Calculated properties

- amorphous indium gallium zinc oxide with an atomic ratio of In:Ga:Zn = 3:2:1, In atom (bonded to 6 O; 3.86 Å from the defect) at an O vacancy holding two H (charge +2; as one H on metal and a hydroxyl; the missing O was bonded to 1 In, 1 Ga and 1 Zn; nearest metals Zn at 1.9 Å, Ga at 1.9 Å, In at 2.3 Å, Ga at 3.3 Å and In at 3.7 Å): HSE06 on r2SCAN geometries (remark: such values missed their lab check, which had only other elements; a learned potential made the glass) quadrupole coupling C_Q of ¹¹⁵In 163 MHz
- gas-phase reaction Al(Me-amd)3 + H2O → Al(OH)(Me-amd)2 + HMe-amd, Me-amd: N,N'-dimethylacetamidinato: ωB97M-V//PBE0-D3(BJ) (remark: not checked against measurements) Gibbs energy of reaction at 298 K and 1 bar -11 kJ/mol, Gibbs energy of reaction at 500 K and 1 bar -25 kJ/mol, Gibbs energy of reaction at 700 K and 1 bar -40 kJ/mol
- Si-H oxidation of SiH2(OH)-H by HO2⁻(aq), 1 M etchant, +3 explicit H2O, multi-step oxidation: ωB97M-V/SMD//B3LYP-D4 (remark: this method missed its lab check) Gibbs energy of the reactant complex relative to the separated reactants (25 °C) -7.7 kJ/mol, Gibbs energy of the first transition state relative to the separated reactants (Si-O forms, 25 °C) 20.4 kJ/mol, Gibbs energy of the intermediate relative to the separated reactants (adduct, 25 °C) -7.5 kJ/mol, Gibbs energy of the second transition state relative to the separated reactants (H-O forms, Si-H breaks, O-O breaks and H transfer, 25 °C) 55.8 kJ/mol, Gibbs energy of the product complex relative to the separated reactants (25 °C) -444.6 kJ/mol
- bare Ru(0001), band of the antisymmetric Si-C stretch of CH3 bonded to Ru and Si (one mode per cell) at the reacting site before the step SiMe3* → SiMe2* + Me* (earlier: SiMe3(NMe2) dissociates at its bond to NMe2), 1.0 nm² cell: PBEsol (remark: such values missed their lab check in r2SCAN+rVV10) harmonic wavenumber 601 cm-1
- F on N's site with added H near the interface of Al2O3 on GaN(0001), interface 1 (Al2O3 on Ga-polar GaN(0001)), 0.4 Å into the GaN: HSE06 (remark: one site in one model; not checked against measurements) passivation reaction energy (negative if exothermic) exchanging atoms with H2 molecules (Fermi level at mid-gap of GaN) 0.31 eV
- Al(N(CH3)2)F2* -> AlF2* + N(CH3)2* on D023-ZrAl3(110), Al terminated: rev-vdW-DF2 Al-N distance in the transition state (breaking bond) 2.94 Å, magnitude of the transition state's imaginary frequency (rigid slab) 134 cm-1, net Bader charge on the adsorbate in the transition state -1.39 e, zero-point correction to the forward barrier -0.04 eV
- Ni2Si in Pnma, Ru on Si's site: RPBE on r2SCAN geometries magnetic moment of Ru 0.8 μB
- CH3OH* + I* → CH3O* + HI* on Mo(321) predosed to 5.4 I per nm², simulation cell of 1.11 nm² in the surface plane: harmonic transition-state theory on optB88-vdW//rev-vdW-DF2 (remark: the same calculation in rev-vdW-DF2 missed its lab check on clean surfaces' barriers) log10 of the forward rate constant in s⁻¹ (200 °C, per site at unit coverages) 9.3, log10 of the forward rate constant in s⁻¹ (300 °C, per site at unit coverages) 9.9, log10 of the forward rate constant in s⁻¹ (400 °C, per site at unit coverages) 10.4, log10 of the backward rate constant in s⁻¹ (300 °C, per site at unit coverages) 8.9